Calculated properties

| Compound | Space group | System | Theory | Remark | Result |
|---|---|---|---|---|---|
| CHCHCHCC* on Ir(100) | - | - | RPBE//rev-vdW-DF2 | the same calculation in rev-vdW-DF2 missed its lab check | E_form using CH4 gas and H2 gas as references 5.85 eV |
| adsorbed O monomer on ML 1T-PtSe2 | - | - | r2SCAN+rVV10 | not checked against measurements | adatom adsorption energy, E_ads = E(slab+atom) − E(slab) − E(atom) -2.863 eV |
| gas-phase reaction of Pt(PF3)3 with CH3CH2I giving the oxidative-addition product Pt(C2H5)I(PF3)3 | - | - | transition-state theory with Eckart tunneling on PW6B95-D3(BJ)//ωB97X-D3(BJ) | the same calculation in ωB97M-V missed its lab check on rates; may be far slower at low pressure; backside and radical paths weren't searched | log10 k at 100 °C (high-pressure limit, k in cm³ molecule⁻¹ s⁻¹) -29.5; log10 k at 200 °C (high-pressure limit, k in cm³ molecule⁻¹ s⁻¹) -26.5; log10 k at 300 °C (high-pressure limit, k in cm³ molecule⁻¹ s⁻¹) -24.5; log10 k at 400 °C (high-pressure limit, k in cm³ molecule⁻¹ s⁻¹) -23.1 |
| gas-phase protolysis Ti(N(CH3)2)3Cp + N2H4 → Ti(N(CH3)2)2(NH2NH)Cp + HN(CH3)2 | - | - | r2SCAN-D4//ωB97X-D3(BJ) | the same calculation in ωB97M-V missed its lab check on activation energies | enthalpy of the singlet transition state relative to the separated reactants at 298 K 52.9 kJ/mol |
| C | Fd-3m | Zr on C's site, net spin 0 μB at charge 0 and 1 μB at charge -1 | DD-r2SCAN | - | ΔQ (0/-1) 4.43 amu^½ Å; largest atomic displacement between the 0 and -1 charge states 0.43 Å |
| XeF2 adsorbed on bare β-Ga2O3(010) | - | coverage 0.73 per nm², reacted: split into Xe (unbound) and 2 × F (on Ga), 2 Xe-F bonds opened | RPBE-D3//r2SCAN+rVV10 | not checked against measurements; the surface is metastable, as it has a lower form; other products may be lower | ΔE_ads, reactive, from the gas phase (exothermic < 0) -3.99 eV |
| exit-channel complex of the gas-phase Al(CH3)2Cl + BCl3 → Al(CH3)Cl2 + BCl2CH3 ligand exchange | - | singlet | ωB97X-D3(BJ) | - | B–C distance (bond formed in the reaction) 1.57 Å; B-C Mayer bond order (bond formed by the reaction) 1.28 |
| Al/W co-substituted Pca2₁ HfO2 (Al on 12.5% of cation sites, W on 6.25% of cation sites) | - | stress-free, one quasi-random Hf26Al4W2O64 cell, uniform polarization reversal through the tetragonal structure | r2SCAN+rVV10 | not checked against measurements; the path passes a structure below both polar states; probably an upper bound; the tetragonal structure is distorted | switching barrier Eb 14.9 meV per formula unit |
| amorphous In-Ga-Zn oxide (In:Ga:Zn = 1:2:1) | - | O atom (neighbours Ga at 1.83 Å (which has 4 O), Zn at 1.97 Å (5 O), In at 2.05 Å (5 O); 3.6 Å from the defect) at an O vacancy (charge 0; the missing O was bonded to 2 Ga and 2 Zn; nearest metals Ga at 1.3 Å, Zn at 1.8 Å, Zn at 2.0 Å, Ga at 2.4 Å and Ga at 3.2 Å), 1 eV broadening, energy scale calibrated to ZnO's measured peak | r2SCAN with half a core hole | not checked against measurements; a learned potential made the glass; includes a lasting rearrangement of the glass | O K-edge XANES peak height (absolute cross section, peak 1 of 2) 0.93 Mb; O K-edge XANES peak height (absolute cross section, 2nd of 2 peaks) 1.29 Mb |
| low-cristobalite SiO2(101) carrying 4.9 non-geminal silanols per nm², with 2.5 HF per nm² added | - | one impact of a neutral 25 eV Ar atom, incident along the normal, aimed at a point 0.1 Å from the highest Si atom, on a line that passes 0.65 Å from F 0.4 Å above the top and 0.10 Å from Si 1.1 Å below the top, slab at 0 K | PBEsol on r2SCAN geometries | not checked against measurements; a longer run might end differently; one trajectory, not a mean | ΔE from the pre-impact slab and free projectile to the relaxed slab and everything that left it, at rest 1.62 eV |
| gaseous InMe(iBu) | - | name: isobutyl(methyl)indium | binary-encounter-Bethe (BEB) theory on G0W0 levels//ωB97X-D3(BJ) | not checked against measurements | total electron ionization cross section at 8 eV 0.282 Å²; total electron ionization cross section at 10 eV 0.886 Å²; total electron ionization cross section at 12 eV 1.62 Å²; total electron ionization cross section at 15 eV 3.89 Å²; total electron ionization cross section at 20 eV 8.39 Å²; total electron ionization cross section at 30 eV 14.7 Å² |
| Si–N bond scission by NH4⁺/HF2⁻ in water for the Si(NHSiH3)(NH2)2-NHSiH3 cluster model of silicon nitride | - | 3 further explicit waters, etchant at 1 mol/L, its parts already together, an alternative to the lowest path found, associative path | LC-ωPBE-D3(BJ)/SMD//B3LYP-D4 | this method missed its lab check; ωB97M-V's Si-N barriers are far below those from measured etch rates | maximum Gibbs energy rise from the reactants or any minimum to a later transition state at 25 °C 53.4 kJ/mol |